Ga5As4Sb [I-4m2], (100) surface, 8.1 Å film by r²SCAN → EA 3.9 eV
Ba$_{2}$Cu$_{2}$O$_{3}$ [C2/m, No. 12], (100) face, 19.4 Å film by rVV10 → EA 2.0 eV
MgHg2S3 [Imm2], (010) surface, 6.1 Å film by GGA-PBEsol → EA 4.4 eV
Ca4FeO5 [I4/m], (100) surface, 14.7 Å film by HSE06 → EA 1.0 eV
Sr$_{2}$ScO$_{3}$F [P4/nmm, No. 129], (100) face, 8.0 Å film by r²SCAN → EA 1.0 eV
Si$_{2}$CSn [Fmm2, No. 42], (100) face, 5.5 Å film by HSE06 → EA 4.3 eV
Pb3CdSnS5 [R3m], (11-20) surface, 4.1 Å film by HSE06 → EA 2.8 eV
Mg$_{2}$SSe [I-42d, No. 122], (110) face, 10.2 Å film by HSE06 → EA 2.9 eV
Y2NiZnO6 [R-3], (11-20) surface, 10.9 Å film by HSE06 → EA 5.2 eV
wurtzite magnesium monosulfide, (11-20) face, 6.0 Å film by HSEsol → EA 2.7 eV
SnPtO$_{4}$ [C2/m, No. 12], isolated sheet, 3 layers by rVV10 → EA 5.6 eV
AlB2N2P [I-4m2], (100) surface, 7.4 Å film by r²SCAN → EA 4.1 eV
MgZrN$_{2}$ [I4$_{1}$/amd, No. 141], (101) face, 8.0 Å film by r²SCAN → EA 2.4 eV
Ba$_{2}$HgPSb [P2$_{1}$/m, No. 11], (010) face, 11.7 Å film by TASK → EA 2.3 eV
Ga$_{3}$Al$_{2}$SbN$_{3}$As$_{3}$ [P31m, No. 157], (10-10) face, 5.1 Å film by HSEsol → EA 4.0 eV
SrYAgSTe$_{2}$ [Cmcm, No. 63], (010) face, 7.1 Å film by GGA-PBEsol → EA 2.7 eV